Calculated properties

* the third transition state in the aqueous cleavage of the B-O bond of B(OH)F-OSi(OH)3 (a cluster model of borosilicate glass) by water (helped by H3PO4), 3 further explicit waters, etchant at 1 mol/L, associative path; at this point: H transfer: B3LYP-D4/C-PCM r(B–O_leaving) 1.581 Å, imaginary frequency (absolute value) 257 cm⁻¹
* Al(CH3)2 adsorbed on Al-terminated RuAl(100) precovered with 1.9 chd per nm², 1.61 nm² cell, chd: 1,3-cyclohexadiene: r2SCAN+rVV10//rev-vdW-DF2 (remark: the same calculation in rev-vdW-DF2 missed its lab check on clean surfaces; the program warned about an electronic state; the clean surface's cell may differ in width) adsorption energy difference from the bare surface (positive if weaker) -0.38 eV
* bare tetragonal SrTiO3(001), TiO2-ended, ordered monolayer of the thiol C10H5F17S (R-SH → RS* + H*, R = 1H,1H,2H,2H-perfluorodecyl, H* on a surface anion), 1.65 molecules per square nanometre, with 1 in the computational cell: optB88-vdW on rev-vdW-DF2 geometries (remark: this kind of calculation missed its lab check; such changes were mostly too negative) coating-induced vacuum level shift without band bending 0.22 eV
* the Ta adatom on Si-terminated C40 TaSi2(10-12), ideal cut, lowest-energy termination: RPBE (remark: not checked against measurements; its lowest form is Ta on Si's site plus Si adatom; uses lower magnetic states in which it wasn't relaxed; this ideal face wouldn't be stable in equilibrium) effective energy of formation at 300 °C with respect to the bulk stoichiometric crystal 1.39 eV